DFT results

Compound, Symmetry, Functional, DOS within ~0.4 eV of E_F [states/eV per atom]
Ta2NiSi3 (tantalum nickel silicide), Fmmm, DFT (r2SCAN), 0.451